First-principles data

According to r2SCAN + SOC, electrons in Na2S5 in Pnma has a Seebeck coefficient at 900 K and a carrier concentration of 1e+18 cm⁻³ of -770 uV/K, a Seebeck coefficient at 900 K and a carrier concentration of 1e+19 cm⁻³ of -572 uV/K, a Seebeck coefficient at 900 K and a carrier concentration of 1e+20 cm⁻³ of -374 uV/K and a Seebeck coefficient at 900 K and a carrier concentration of 1e+21 cm⁻³ of -176 uV/K.
At the r2SCAN + SOC level, holes in KZn(BH4)Cl2 in P21/m (remark: The holes are so heavy that they may hop rather than move in bands, which the calculation assumes) shows a Seebeck coefficient at 900 K and a carrier concentration of 1e+18 cm⁻³ of 791 uV/K, a Seebeck coefficient at 900 K and a carrier concentration of 1e+19 cm⁻³ of 593 uV/K, a Seebeck coefficient at 900 K and a carrier concentration of 1e+20 cm⁻³ of 394 uV/K and a Seebeck coefficient at 900 K and a carrier concentration of 1e+21 cm⁻³ of 195 uV/K.
According to HSE06 + SOC, free holes in K2CuTaSe4 in Fddd has a Seebeck coefficient at 900 K and a carrier concentration of 1e+18 cm⁻³ of 774 uV/K, a Seebeck coefficient at 900 K and a carrier concentration of 1e+19 cm⁻³ of 575 uV/K, a Seebeck coefficient at 900 K and a carrier concentration of 1e+20 cm⁻³ of 378 uV/K and a Seebeck coefficient at 900 K and a carrier concentration of 1e+21 cm⁻³ of 190 uV/K.
According to HSE06 + SOC, holes in Zr3SiO8 in I-42m has a Seebeck coefficient at 900 K and a carrier concentration of 1e+18 cm⁻³ of 852 uV/K, a Seebeck coefficient at 900 K and a carrier concentration of 1e+19 cm⁻³ of 654 uV/K, a Seebeck coefficient at 900 K and a carrier concentration of 1e+20 cm⁻³ of 456 uV/K and a Seebeck coefficient at 900 K and a carrier concentration of 1e+21 cm⁻³ of 258 uV/K.
According to r2SCAN + SOC, negative charge carriers (e⁻) in ZrTeO$_5$ in C2/c, monoclinic has a Seebeck coefficient at 900 K and a carrier concentration of 1e+18 cm⁻³ of -574 uV/K, a Seebeck coefficient at 900 K and a carrier concentration of 1e+19 cm⁻³ of -377 uV/K, a Seebeck coefficient at 900 K and a carrier concentration of 1e+20 cm⁻³ of -191 uV/K and a Seebeck coefficient at 900 K and a carrier concentration of 1e+21 cm⁻³ of -72 uV/K.
At the HSE06 + SOC level, holes in BaAl2O4 in Ama2 shows a Seebeck coefficient at 900 K and a carrier concentration of 1e+18 cm⁻³ of 772 uV/K, a Seebeck coefficient at 900 K and a carrier concentration of 1e+19 cm⁻³ of 574 uV/K, a Seebeck coefficient at 900 K and a carrier concentration of 1e+20 cm⁻³ of 377 uV/K and a Seebeck coefficient at 900 K and a carrier concentration of 1e+21 cm⁻³ of 193 uV/K.
According to r2SCAN + SOC, valence-band holes in zircon-type TbPO$_4$ has a Seebeck coefficient at 900 K and a carrier concentration of 1e+18 cm⁻³ of 874 uV/K, a Seebeck coefficient at 900 K and a carrier concentration of 1e+19 cm⁻³ of 675 uV/K, a Seebeck coefficient at 900 K and a carrier concentration of 1e+20 cm⁻³ of 478 uV/K and a Seebeck coefficient at 900 K and a carrier concentration of 1e+21 cm⁻³ of 283 uV/K.
According to HSE06 + SOC, electrons in PbGe(PO4)2 in C2/c has a Seebeck coefficient at 900 K and a carrier concentration of 1e+18 cm⁻³ of -662 uV/K, a Seebeck coefficient at 900 K and a carrier concentration of 1e+19 cm⁻³ of -464 uV/K, a Seebeck coefficient at 900 K and a carrier concentration of 1e+20 cm⁻³ of -271 uV/K and a Seebeck coefficient at 900 K and a carrier concentration of 1e+21 cm⁻³ of -107 uV/K.
At the r2SCAN + SOC level, negative charge carriers (e⁻) in In$_2$CaP$_2$ in R$\bar{3}$m, rhombohedral (remark: The undoped crystal's own electrons and holes change the coefficient by 10 μV/K or more up to 10¹⁸ per cm³ at 900 K, and the second set's often at heavier doping and lower temperature too. Those values hang on the gap, and on giving electrons and holes the same relaxation time. r2SCAN usually makes a gap too narrow. HSE06 gives these bands a gap of 1.13 eV) shows a Seebeck coefficient at 900 K and a carrier concentration of 1e+18 cm⁻³ of -519 uV/K, a Seebeck coefficient at 900 K and a carrier concentration of 1e+19 cm⁻³ of -436 uV/K, a Seebeck coefficient at 900 K and a carrier concentration of 1e+20 cm⁻³ of -257 uV/K and a Seebeck coefficient at 900 K and a carrier concentration of 1e+21 cm⁻³ of -126 uV/K.
At the HSE06 + SOC level, negative charge carriers (e⁻) in CuBiLa$_2$S$_5$ in Pnma, orthorhombic shows a Seebeck coefficient at 900 K and a carrier concentration of 1e+18 cm⁻³ of -685 uV/K, a Seebeck coefficient at 900 K and a carrier concentration of 1e+19 cm⁻³ of -487 uV/K, a Seebeck coefficient at 900 K and a carrier concentration of 1e+20 cm⁻³ of -290 uV/K and a Seebeck coefficient at 900 K and a carrier concentration of 1e+21 cm⁻³ of -103 uV/K.
At the r2SCAN + SOC level, holes in C12H8FeN10 in C2/m shows a Seebeck coefficient at 900 K and a carrier concentration of 1e+18 cm⁻³ of 751 uV/K, a Seebeck coefficient at 900 K and a carrier concentration of 1e+19 cm⁻³ of 555 uV/K, a Seebeck coefficient at 900 K and a carrier concentration of 1e+20 cm⁻³ of 356 uV/K and a Seebeck coefficient at 900 K and a carrier concentration of 1e+21 cm⁻³ of 154 uV/K.
According to HSE06 + SOC, valence-band holes in Be$_2$PN$_3$ in Cmc2$_1$, orthorhombic has a Seebeck coefficient at 900 K and a carrier concentration of 1e+18 cm⁻³ of 754 uV/K, a Seebeck coefficient at 900 K and a carrier concentration of 1e+19 cm⁻³ of 556 uV/K, a Seebeck coefficient at 900 K and a carrier concentration of 1e+20 cm⁻³ of 362 uV/K and a Seebeck coefficient at 900 K and a carrier concentration of 1e+21 cm⁻³ of 195 uV/K.
According to r2SCAN + SOC, valence-band holes in GaScSr$_2$S$_5$ in Cmc2$_1$, orthorhombic has a Seebeck coefficient at 900 K and a carrier concentration of 1e+18 cm⁻³ of 750 uV/K, a Seebeck coefficient at 900 K and a carrier concentration of 1e+19 cm⁻³ of 552 uV/K, a Seebeck coefficient at 900 K and a carrier concentration of 1e+20 cm⁻³ of 356 uV/K and a Seebeck coefficient at 900 K and a carrier concentration of 1e+21 cm⁻³ of 175 uV/K.
At the HSE06 + SOC level, negative charge carriers (e⁻) in ZnHgS$_2$ in Cm, monoclinic shows a Seebeck coefficient at 900 K and a carrier concentration of 1e+18 cm⁻³ of -396 uV/K, a Seebeck coefficient at 900 K and a carrier concentration of 1e+19 cm⁻³ of -209 uV/K and a Seebeck coefficient at 900 K and a carrier concentration of 1e+20 cm⁻³ of -74 uV/K.
At the r2SCAN + SOC level, valence-band holes in SnHgCu$_2$SeS$_3$ in Cm, monoclinic (remark: The undoped crystal's own electrons and holes change the coefficient by 10 μV/K or more up to 10¹⁹ per cm³ at 300 K, up to 10²⁰ at 600 K and up to 10²⁰ at 900 K, and the second set's often at heavier doping and lower temperature too. Those values, of which some even have their sign reversed, hang on the gap, and on giving electrons and holes the same relaxation time. r2SCAN usually makes a gap too narrow. HSE06 gives these bands a gap of 0.62 eV) shows a Seebeck coefficient at 900 K and a carrier concentration of 1e+18 cm⁻³ of -46 uV/K, a Seebeck coefficient at 900 K and a carrier concentration of 1e+19 cm⁻³ of -23 uV/K, a Seebeck coefficient at 900 K and a carrier concentration of 1e+20 cm⁻³ of 174 uV/K and a Seebeck coefficient at 900 K and a carrier concentration of 1e+21 cm⁻³ of 163 uV/K.
At the r2SCAN + SOC level, negative charge carriers (e⁻) in Be$_2$PbK$_2$F$_8$ in R$\bar{3}$m, rhombohedral shows a Seebeck coefficient at 900 K and a carrier concentration of 1e+18 cm⁻³ of -787 uV/K, a Seebeck coefficient at 900 K and a carrier concentration of 1e+19 cm⁻³ of -588 uV/K, a Seebeck coefficient at 900 K and a carrier concentration of 1e+20 cm⁻³ of -390 uV/K and a Seebeck coefficient at 900 K and a carrier concentration of 1e+21 cm⁻³ of -186 uV/K.
At the HSE06 + SOC level, valence-band holes in AgBO$_2$ in C2/c, monoclinic shows a Seebeck coefficient at 900 K and a carrier concentration of 1e+18 cm⁻³ of 797 uV/K, a Seebeck coefficient at 900 K and a carrier concentration of 1e+19 cm⁻³ of 599 uV/K, a Seebeck coefficient at 900 K and a carrier concentration of 1e+20 cm⁻³ of 401 uV/K and a Seebeck coefficient at 900 K and a carrier concentration of 1e+21 cm⁻³ of 211 uV/K.
According to HSE06 + SOC, electrons in defect chalcopyrite CdIn2Te4 in I-4 has a Seebeck coefficient at 900 K and a carrier concentration of 1e+18 cm⁻³ of -441 uV/K, a Seebeck coefficient at 900 K and a carrier concentration of 1e+19 cm⁻³ of -261 uV/K and a Seebeck coefficient at 900 K and a carrier concentration of 1e+20 cm⁻³ of -163 uV/K.
According to r2SCAN + SOC, negative charge carriers (e⁻) in rhombohedral HoOF has a Seebeck coefficient at 900 K and a carrier concentration of 1e+18 cm⁻³ of -757 uV/K, a Seebeck coefficient at 900 K and a carrier concentration of 1e+19 cm⁻³ of -558 uV/K, a Seebeck coefficient at 900 K and a carrier concentration of 1e+20 cm⁻³ of -360 uV/K and a Seebeck coefficient at 900 K and a carrier concentration of 1e+21 cm⁻³ of -163 uV/K.
At the HSE06 + SOC level, negative charge carriers (e⁻) in V$_2$TiSrO$_8$ in C2/m, monoclinic shows a Seebeck coefficient at 900 K and a carrier concentration of 1e+18 cm⁻³ of -678 uV/K, a Seebeck coefficient at 900 K and a carrier concentration of 1e+19 cm⁻³ of -480 uV/K, a Seebeck coefficient at 900 K and a carrier concentration of 1e+20 cm⁻³ of -283 uV/K and a Seebeck coefficient at 900 K and a carrier concentration of 1e+21 cm⁻³ of -100 uV/K.
According to HSE06 + SOC, negative charge carriers (e⁻) in matlockite PbClF has a Seebeck coefficient at 900 K and a carrier concentration of 1e+18 cm⁻³ of -586 uV/K, a Seebeck coefficient at 900 K and a carrier concentration of 1e+19 cm⁻³ of -390 uV/K, a Seebeck coefficient at 900 K and a carrier concentration of 1e+20 cm⁻³ of -217 uV/K and a Seebeck coefficient at 900 K and a carrier concentration of 1e+21 cm⁻³ of -128 uV/K.
At the r2SCAN + SOC level, negative charge carriers (e⁻) in AgNa$_2$Sb in Cmcm, orthorhombic (remark: The undoped crystal's own electrons and holes change the coefficient by 10 μV/K or more up to 10¹⁸ per cm³ at 900 K, and the second set's often at heavier doping and lower temperature too. Those values hang on the gap, and on giving electrons and holes the same relaxation time. r2SCAN usually makes a gap too narrow. HSE06 gives these bands a gap of 0.99 eV) shows a Seebeck coefficient at 900 K and a carrier concentration of 1e+18 cm⁻³ of -477 uV/K, a Seebeck coefficient at 900 K and a carrier concentration of 1e+19 cm⁻³ of -419 uV/K, a Seebeck coefficient at 900 K and a carrier concentration of 1e+20 cm⁻³ of -233 uV/K and a Seebeck coefficient at 900 K and a carrier concentration of 1e+21 cm⁻³ of -88 uV/K.
According to r2SCAN + SOC, negative charge carriers (e⁻) in clinopyroxene MgGeO$_3$ has a Seebeck coefficient at 900 K and a carrier concentration of 1e+18 cm⁻³ of -514 uV/K, a Seebeck coefficient at 900 K and a carrier concentration of 1e+19 cm⁻³ of -318 uV/K and a Seebeck coefficient at 900 K and a carrier concentration of 1e+20 cm⁻³ of -140 uV/K.
According to r2SCAN + SOC, negative charge carriers (e⁻) in AlRb$_6$Sb$_3$ in P2$_1$/m, monoclinic (remark: The undoped crystal's own electrons and holes change the coefficient by 10 μV/K or more up to 10¹⁸ per cm³ at 900 K, and the second set's often at heavier doping and lower temperature too. Those values hang on the gap, and on giving electrons and holes the same relaxation time. r2SCAN usually makes a gap too narrow. HSE06 gives these bands a gap of 0.89 eV) has a Seebeck coefficient at 900 K and a carrier concentration of 1e+18 cm⁻³ of -436 uV/K, a Seebeck coefficient at 900 K and a carrier concentration of 1e+19 cm⁻³ of -323 uV/K, a Seebeck coefficient at 900 K and a carrier concentration of 1e+20 cm⁻³ of -169 uV/K and a Seebeck coefficient at 900 K and a carrier concentration of 1e+21 cm⁻³ of -53 uV/K.